Simulation summary

Formula & Space group & Theory & Remark & ΔE$_{f}$ [eV per atom] \\
\hline
aluminum sulfide Al$_{3}$S$_{4}$ & Cmmm & SCAN & doubtful: it includes the strain energy of another functional's geometry & -1.08 \\